orthorhombic Zn2GaTaN4 (Pmn2_1, #31) by r2SCAN → ε∞ (r2SCAN) 5.99
hexagonal BeO(10-10) on top of rhombohedral LiRhO2(0001) by r²SCAN+rVV10 with HSE06 band edges → hole barrier from the film into the substrate -4.22 eV, electron barrier from the substrate into the film 1.99 eV
film of cubic SrF2(111) on hexagonal GaS(0001) by r²SCAN+rVV10 → work of separation per unit area 0.219 J m-2, minimum atom–atom distance between film and substrate 3.03 Å, dipole-induced potential shift at the interface -0.0455 eV
cubic InP(110) on top of cubic BaZrO3(110) by r²SCAN+rVV10 with HSE06 band edges → hole barrier from the film into the substrate 2.64 eV, electron barrier from the substrate into the film -0.655 eV
Fm-3m NaCl(100) on Fm-3m CaF2(111) by r²SCAN+rVV10 → work of separation per unit area 0.245 J m-2, minimum atom–atom distance between film and substrate 2.46 Å, dipole-induced potential shift at the interface 0.369 eV
SnSe2/WSeS vdW heterojunction by r²SCAN+rVV10 → interfacial binding energy (Eb) 15.1 meV/Å², d_int 3.42 Å, interface dipole (ID) -0.0150 eV
cubic BaF2(110) on top of cubic pyrochlore Ca2Ta2O7(110) by r²SCAN+rVV10 with HSE06 band edges → hole barrier from the film into the substrate -3.13 eV, electron barrier from the substrate into the film 1.99 eV
tetragonal ZrNbGa2Al4 (P4mm, #99) by r2SCAN → mass density 5.44 g/cm³, formation energy with respect to competing phases 67 meV/atom, E_coh 4.47 eV/atom, total density of states (TDOS) at EF 0.21 per eV per atom
TiN(001) bonded to Zr-terminated CaZrO3(010) (orthorhombic perovskite type) by r²SCAN+rVV10 with HSE06 band edges → Schottky barrier Φn 1.40 eV
BAs(110)/TiC interface by r²SCAN with HSE06 band edges (remark: this method failed a lab check: a barrier's change between two contacts on one III–V crystal; this method failed a lab check: a barrier's change between two nitrides or other such compounds on Si or Ge) → Schottky barrier Φn 1.15 eV, Schottky barrier Φp 0.614 eV
InAs/Al0.625Ga0.375As0.5Sb0.5 heterojunction, (001) orientation, at the in-plane lattice constant of InP by HSE06 with spin–orbit coupling → electron barrier from the first layer into the second layer 1.20 eV, hole barrier from the first layer into the second layer 0.0342 eV, calculated energy gap of the first layer 0.319 eV, calculated energy gap of the second layer 1.56 eV
orthorhombic BeZnGa4SnGeP8(120) surface (Pmn2_1, #31) by r2SCAN → VBM depth below vacuum 5.49 eV